compound	case	method	remark	d(W–F) at the TS (bond cleaved) [Å]	lower bound on ν‡ (imaginary mode, absolute value) [cm^-1]
adsorbate-free Nb(110)	reaction WF6 → WF5* + F* (dissociative adsorption), in-plane supercell area 1.23 nm²	r²SCAN+rVV10	a structure isn't fully relaxed; other bonds change too	2.44	118